Task: estimate the PBEsol result for trigonal Zn₂SeTe [P3m1, #156] (with +3% equibiaxial strain applied parallel to (0001)).
Answer: unit-cell parameter a 4.250 angstrom and c lattice constant 6.670 angstrom

Task: estimate the LDA result for gallium substituting for aluminum (Ga_Al) (next to 3 Al and 8 Cu) in η2-AlCu [C2/m, #12] (doped with 20% gallium).
Answer: unit-cell parameter a 11.86 angstrom, lattice constant b 4.015 angstrom, c lattice constant 6.808 angstrom, doped-site bond distance d_avg, averaged over the 11 nearest neighbours 2.641 angstrom and change in cell volume per atom 0.011 %

Task: estimate the PBE result for orthorhombic InGa₄As₅ [Imm2, #44].
Answer: unit-cell parameter a 4.136 angstrom, lattice constant b 20.69 angstrom, c lattice constant 5.847 angstrom, density ρ 5.100 g cm⁻³, average nearest-neighbor distance 2.512 angstrom and minimum nearest-neighbour distance 2.497 angstrom

Task: estimate the PBEsol result for CuAl2-type FeGe₂ (remark: not the ground state).
Answer: unit-cell parameter a 5.808 angstrom, c lattice constant 4.881 angstrom, density ρ 8.114 g cm⁻³, average nearest-neighbor distance 2.486 angstrom and minimum nearest-neighbour distance 2.440 angstrom
When it is measured, a = 5.899, c = 4.991 Å (Fe2B type) and the density is 7.7 g/cm³ (tetragonal).

Task: estimate the r2SCAN result for antimony substituting for germanium (Sb_Ge) in tetragonal GeCS₄ [I4̄, #82] (1 in every 5 substituted).
Answer: unit-cell parameter a 5.447 angstrom, c lattice constant 8.250 angstrom, doped-site bond distance d_avg, averaged over the 4 nearest neighbours 2.547 angstrom and change in cell volume per atom 3.220 %

Q: What does PBE+D3(BJ) give for P substituting for Se (next to 3 Sb) in BiSb3Se3Te3 [Cm] (1 in 9)?
A: The unit-cell parameter a is 7.131 angstrom, the lattice constant b is 4.167 angstrom, the c lattice constant is 19.58 angstrom, the doped-site bond distance d_avg, averaged over the 3 nearest neighbours is 2.660 angstrom and the change in cell volume per atom is -1.540 %.

Q: What does PBE+D3(BJ) give for Be3CS [P3m1] (under -1.2% of biaxial strain in the (0001) plane (on the ordered crystal's own axes))?
A: The unit-cell parameter a is 3.085 angstrom and the c lattice constant is 5.973 angstrom.

Q: What does PBE give for orthorhombic GeSiO₄ [F222, #22]?
A: The unit-cell parameter a is 4.927 angstrom, the lattice constant b is 9.813 angstrom, the c lattice constant is 15.24 angstrom, the density ρ is 2.970 g cm⁻³, the average nearest-neighbor distance is 1.665 angstrom and the average distance from Ge to its 4 nearest neighbors is 1.752 angstrom.

Q: What does rVV10 give for antimony substituting for tellurium (Sb_Te) (site 6 of 6) in trigonal Mo₂SeTe₃ [P3m1, #156] (1 in every 18 substituted)?
A: The unit-cell parameter a is 3.533 angstrom, the c lattice constant is 27.78 angstrom, the doped-site bond distance d_avg, averaged over the 3 nearest neighbours is 2.801 angstrom and the change in cell volume per atom is -0.613 %.

Task: estimate the PBE result for tetragonal Li₂MnCoAs₂ [P4̄m2, #115] (remark: doubtful).
Answer: unit-cell parameter a 3.808 angstrom and c lattice constant 6.226 angstrom

Task: estimate the PBE result for zinc substituting for lithium (Zn_Li) in tetragonal LiRhO₂ [I4₁/amd, #141] (1 in every 8 substituted).
Answer: unit-cell parameter a 6.096 angstrom, c lattice constant 8.597 angstrom, doped-site bond distance d_avg, averaged over the 6 nearest neighbours 2.165 angstrom and change in cell volume per atom 1.617 %

Task: estimate the PBE+D3(BJ) result for indium substituting for molybdenum (In_Mo) (site 2 of 2) in trigonal ZrNbMo₂S₈ [P3m1, #156] (1 in every 6 substituted).
Answer: unit-cell parameter a 3.326 angstrom, c lattice constant 23.85 angstrom, doped-site bond distance d_avg, averaged over the 6 nearest neighbours 2.652 angstrom and change in cell volume per atom 2.334 %

Task: estimate the PBEsol result for Pb2SSe [R-3m].
Answer: unit-cell parameter a 4.245 angstrom, c lattice constant 20.79 angstrom, density ρ 8.069 g cm⁻³, average nearest-neighbor distance 2.982 angstrom and minimum nearest-neighbour distance 2.962 angstrom

Q: What does PBEsol give for tetragonal Co₂ZrSi₂ [I4/mmm, #139]?
A: The unit-cell parameter a is 3.709 angstrom, the c lattice constant is 9.604 angstrom, the density ρ is 6.666 g cm⁻³, the average nearest-neighbor distance is 2.355 angstrom and the minimum nearest-neighbour distance is 2.226 angstrom.

Q: What does PBEsol give for zirconium substituting for hafnium (Zr_Hf) in monoclinic HfO₂ (doped with 12.5% zirconium)?
A: The unit-cell parameter a is 5.084 angstrom, the lattice constant b is 5.165 angstrom, the c lattice constant is 5.251 angstrom, the doped-site bond distance d_avg, averaged over the 7 nearest neighbours is 2.148 angstrom and the change in cell volume per atom is 0.385 %.

Q: What does PBEsol give for In2GaN2As [P3m1]?
A: The unit-cell parameter a is 3.583 angstrom, the c lattice constant is 9.437 angstrom, the density ρ is 6.367 g cm⁻³, the average nearest-neighbor distance is 2.149 angstrom and the minimum nearest-neighbour distance is 1.945 angstrom.